Computed values

La2RuI2 (R3m) | optB86b-vdW | theoretical bandgap energy: 0.50 eV
CuGaCl4 (P-42c) | DFT (r2SCAN) | theoretical bandgap energy: 2.69 eV
AlGeSe (P-3m1) | r2SCAN+D4 | theoretical bandgap energy: 0.90 eV
BaAg4S3 (R-3m) | hybrid DFT (HSE06) | theoretical bandgap energy: 0.74 eV
CaLu3O2N2 (R-3m) | DFT-PBE | theoretical bandgap energy: 0.00 eV
Ac3Al3Si3O12N2 (C2) | hybrid DFT (HSE06) | theoretical bandgap energy: 5.17 eV
Ac2ZnTiO6 (Fm-3m) | r2SCANh | theoretical bandgap energy: 4.28 eV
RbLiSc2O4 (R3m) | DFT (r2SCAN) | theoretical bandgap energy: 3.45 eV